First-principles data

r²SCAN run on TiMn5Al4 (P4/mmm) finished: L* value = 76, CIE 1976 a* coordinate = 1, CIELAB b* = 4, C* value in CIELAB color space = 5
r²SCAN+rVV10 run on CmAs (Fm-3m, no. 225) finished: L* value = 66, CIE 1976 a* coordinate = 0.00, CIELAB b* = 2, C* value in CIELAB color space = 2
r²SCAN+rVV10 run on PtLa4PS2 (P2/m, no. 10) finished: L* value = 53, CIE 1976 a* coordinate = -5, CIELAB b* = -7, C* value in CIELAB color space = 9
r²SCAN run on CuPtYSi2 (P4/nmm, no. 129) finished: L* value = 72, CIE 1976 a* coordinate = 0.00, CIELAB b* = 2, C* value in CIELAB color space = 2
r²SCAN run on Ni2NdSb2 (I4/mmm, no. 139) finished: L* value = 75, CIE 1976 a* coordinate = 1, CIELAB b* = 7, C* value in CIELAB color space = 8
r²SCAN run on Sr2NiPdGa4 (Amm2) finished: L* value = 74, CIE 1976 a* coordinate = 6, CIELAB b* = 5, C* value in CIELAB color space = 8
r²SCAN run on Au2Ag3Sc3 (P-62m, no. 189) finished: L* value = 80, CIE 1976 a* coordinate = 2, CIELAB b* = 10, C* value in CIELAB color space = 10
r²SCAN run on ZnPtRh2 (I-4m2, no. 119) finished: L* value = 85, CIE 1976 a* coordinate = 3, CIELAB b* = -2, C* value in CIELAB color space = 3
r²SCAN run on PdSrGe (I41md, no. 109) finished: L* value = 77, CIE 1976 a* coordinate = -3, CIELAB b* = 3, C* value in CIELAB color space = 4
r²SCAN run on Al3CoNb3Si2 (P-62m, no. 189) finished: L* value = 80, CIE 1976 a* coordinate = 2, CIELAB b* = 11, C* value in CIELAB color space = 11
r²SCAN run on Cu5Mg (C2/m, no. 12) finished: L* value = 87, CIE 1976 a* coordinate = 4, CIELAB b* = 16, C* value in CIELAB color space = 17
r²SCAN run on ZnCo4Zr (F-43m, no. 216) finished: L* value = 80, CIE 1976 a* coordinate = 1, CIELAB b* = 3, C* value in CIELAB color space = 3
r²SCAN run on RuMg2La (Cmcm, no. 63) finished: L* value = 81, CIE 1976 a* coordinate = -1, CIELAB b* = 5, C* value in CIELAB color space = 5
r²SCAN run on SnCo3Zr2 (P63/mmc, no. 194) finished: L* value = 80, CIE 1976 a* coordinate = -2, CIELAB b* = -1, C* value in CIELAB color space = 3
r²SCAN run on AgZnIn3 (P21/m) finished: L* value = 94, CIE 1976 a* coordinate = 0.00, CIELAB b* = 0.00, C* value in CIELAB color space = 0.00
r²SCAN run on Rh4Mg3Sc (R-3m, no. 166) finished: L* value = 78, CIE 1976 a* coordinate = -1, CIELAB b* = 4, C* value in CIELAB color space = 4